{"formula": "Br8CoZn3", "case": "2D form", "xc": "DFT (r2SCAN)", "remark": "doubtful: the cell and its end members may not have kept one structure", "energy of mixing from CoBr2 and ZnBr2 as such sheets [meV/atom]": 0.220}
{"formula": "monoclinic ordered Cd0.5Hg0.5Se0.75Te0.25", "sg": "Pm", "xc": "HSE03", "remark": "doubtful: the step to a band edge, which was taken from another method's bands, may not hold here", "calculated widest gap near the Fermi level [eV]": 0.230, "calculated gap between filled and empty levels [eV]": 0.230}
{"formula": "trigonal As2Ga2InSb", "sg": "P3m1", "case": "(11-20)-oriented surface, 4.3 Å thin film", "xc": "DFT (PBE)", "calculated smallest direct gap [eV]": 1.559}
{"formula": "ordered Sn0.5Ge0.5Te1.5Se0.5", "case": "2D form", "xc": "MACE-MPA-0 (machine-learned potential)", "energy of formation [eV/atom]": -0.06}
{"formula": "Nb2O5", "sg": "P21/m", "case": "sheet, 2 layers", "xc": "PBE+D2", "calculated smallest direct gap [eV]": 2.958, "expt.": "bulk Nb2O5 (orthorhombic, Pbam): band gap = 3.5 eV"}
{"formula": "trigonal Al6As5P", "sg": "P31m", "case": "(10-10)-oriented surface, 6.0 Å thin film", "xc": "DFT (PBE)", "ionization energy [eV]": 5.49}
{"formula": "orthorhombic ordered W0.5Mo0.5N", "sg": "Imm2", "case": "(100)-oriented surface, 8.6 Å thin film", "xc": "rev-vdW-DF2", "density of states within about 0.2 eV of the Fermi level [states/eV per atom]": 0.587}
{"formula": "ScInN2", "sg": "P3m1", "case": "(11-20) surface, 7.1 Å film", "xc": "DFT (PBEsol)", "ionization energy [eV]": 4.62}
{"formula": "monoclinic Al2BP3", "sg": "Pm", "xc": "DFT (PBE)", "mean distance from Al to its 4 nearest neighbours [Å]": 2.346}
{"formula": "GeSi8C3", "sg": "P3m1", "case": "neutral C vacancy (site 2 of 3), 36-atom cell", "xc": "DFT (PBEsol)", "density of states within about 0.4 eV of the Fermi level [states/eV per atom]": 0.175}
{"formula": "orthorhombic diindium pentatelluride", "sg": "Cmc2_1", "case": "2D form, 1 ML", "xc": "PBE+D3(BJ)", "energy of formation [eV/atom]": -0.06}
{"formula": "rhombohedral CSnTeZn", "sg": "R3m", "case": "(11-20)-oriented surface, 3.8 Å thin film", "xc": "DFT (PBEsol)", "mean distance to the nearest neighbour [Å]": 2.130, "distance between the film's outermost nuclei [Å]": 2.863, "shortest distance between two atoms [Å]": 1.948}
{"formula": "monoclinic ordered Ga0.25Al0.75N", "sg": "Cm", "case": "(010)-oriented surface, 7.8 Å thin film", "xc": "DFT (PBE)", "remark": "doubtful: it includes the strain energy of another functional's geometry", "surface energy [J/m2]": 2.11}
{"formula": "tetragonal lead titanium oxide", "sg": "P4mm", "case": "neutral Pb vacancy defect, 40-atom supercell at +2% equibiaxial strain parallel to (001), pure elements as reservoirs", "xc": "SevenNet-0 (machine-learned potential)", "remark": "doubtful: it relaxed to a cell whose proportions differ from the given one's by over 8%", "defect formation energy [eV]": 3.46}
{"formula": "cubic C3GeSi4", "sg": "P-43m", "case": "Al-for-Si substitution, 1 out of 16", "xc": "PET-OMat-S (machine-learned potential)", "substitution energy [eV]": 0.18}
{"formula": "2H delafossite silver aluminium oxide", "case": "neutral Ag vacancy defect, 32-atom host supercell, chemical potentials taken from the elemental phases", "xc": "DFT (PBEsol)", "defect formation energy [eV]": 1.36}